First-principles data

crystal & system & method & remark & estimated outward kinetic energy of the ejected CuF after a recoil of 5.423 eV [eV] \\
\hline
initially bare Cu(111), then modified (added F: 1.5 per nm²) & recoil ejection of CuF from the surface, kick along the outward normal to the group CuF as a whole with ligands that it shared with its neighbours, which has 9 Cu-Cu and 2 F-Cu bonds to the surface and whose Cu lies 1.40 Å below the highest atom, 0.66 nm² cell at 0 K & r²SCAN molecular dynamics & not checked against measurements; may be off, as the trajectory didn't conserve energy well & 0.29 \\